Q: What does PBEsol give for Co2Pd3Ni3 (Pmmm)?
A: The volume is 12.1 Å^3/atom.